Computed values

LiZrSe2 (P-3m1), -1.5% uniaxial strain along [0001]; MACE-MPA-0 (machine-learned potential); softest optical mode frequency at q = 0 (negative if unstable): 129.8 cm⁻¹
LaYCN2O2 (P3m1), at 10 GPa; SevenNet-l3i5 (machine-learned potential); softest optical mode frequency at q = 0 (negative if unstable): 98.07 cm⁻¹
monoclinic ordered Cd₀.₇₅Zn₀.₂₅S₀.₇₅Te₀.₂₅ (#6), -1% biaxial strain in the (010) plane; MACE-MPA-0+D3(BJ) (machine-learned potential); softest optical mode frequency at q = 0 (negative if unstable): 35.77 cm⁻¹
tetragonal CsNaOsO₄ (#82); PBEsol; softest optical mode frequency at q = 0 (negative if unstable): 69.56 cm⁻¹
triclinic Bi₂Sb₄O₈Se (#2), on the lattice of Bi2Sb4O8S; PBEsol; softest optical mode frequency at q = 0 (negative if unstable): 64.32 cm⁻¹
triclinic LaYO₄ (#1), +3% biaxial strain in the (010) plane; r2SCAN; softest optical mode frequency at q = 0 (negative if unstable): 110.5 cm⁻¹; mean electronic dielectric constant ε_∞: 3.938; static refractive index n(0) averaged over directions: 1.984
monoclinic LiCuGa₂Se₂S₂ (#5); PET-OMat-S+D3(BJ) (machine-learned potential); softest optical mode frequency at q = 0 (negative if unstable): 68.32 cm⁻¹
trigonal Pt₃SeS₃Te₂ (#156), -2.4% biaxial strain in the (0001) plane; rVV10; softest optical mode frequency at q = 0 (negative if unstable): 26.77 cm⁻¹